Calculated properties

## a-InGaZnO4 model prepared by cooling at 270 K/ps, O atom (bonded to 2 In and 1 Zn at 1.95 to 2.11 Å), defect-free, melt-quenched sample 5
r2SCAN with semicore states results
remark: such values missed their lab check; a learned potential made the glass
C_Q(¹⁷O): 4.81 MHz